Computed values

At the GGA-PBEsol level, Ti₈Mo₃Ge₄C₉ (R-3m, No. 166) shows a bulk elastic modulus of 214 GPa.
According to r²SCAN, ReB2-type ruthenium diboride (P6₃/mmc, No. 194) has a formation energy from the elements of -0.30 eV atom⁻¹.